We ran TASK on Ba3MgTa2O9 in P-3m1 and found that its me* is 0.78 m_e.

We ran r²SCAN+D3(BJ) on triclinic C₆H₆N₄O₂ in P1̄ (remark: doubtful) and found that its me* is 2.66 m_e.

When monoclinic Mg₆S₅Se in C2/m is calculated with r2SCAN meta-GGA (remark: doubtful), the me* is 0.34 m_e.

When tetragonal BaAgAsS₄ in I4̄ is calculated with DFT (PBEsol) (remark: doubtful: it relaxed to a cell whose proportions differ from the given one's by over 8%), the me* is 0.57 m_e.

When C2H6Br5SeTa in Cmc21 (+1.6% biaxial strain in the (100) plane, other dimensions held) is calculated with optB88-vdW (remark: doubtful), the me* is 4.19 m_e.

When beta-TeO2 in Pbca (+0.8% uniaxial strain along [001]) is calculated with r²SCAN+D3(BJ), the me* is 0.53 m_e.

When monoclinic YAgSe₂ in C2/m (+1.5% (100) biaxial strain) is calculated with DFT (PBEsol), the me* is 0.98 m_e.

When α-SnSe (under +1.2% shear between [100] and [010]) is calculated with r²SCAN+rVV10, the me* is 0.21 m_e.

We ran r2SCAN meta-GGA on SnSi7C8 in R3m (+2% biaxial strain in the (0001) plane, other dimensions held) and found that its me* is 0.55 m_e.

When trigonal NaLiNb₂S₄ in P3̄m1 is calculated with mBEEF, the me* is 0.64 m_e.

When monoclinic LiTlBr₂Cl₂ in Cm is calculated with r²SCAN+D3(BJ), the me* is 0.42 m_e.

When triclinic C₂H₇ClN₄O₄Te in P1̄ is calculated with optPBE-vdW, the me* is 4.13 m_e.